Simulation summary

compound	space group	method	cell volume per atom [Å3/atom]
Ni5Pd	#65	r²SCAN	11.3